DFT results

We ran r2SCAN+rVV10 on a Bi₂Se₃/α-In₂Se₃ heterostructure (monolayer on polar monolayer) (1×1 on 1×1 cells, the polar layer strained to fit) (remark: not checked against measurements) and found that its magnitude of the electrostatic potential step across a lone α-In2Se3 layer on this lattice is 1.315 V.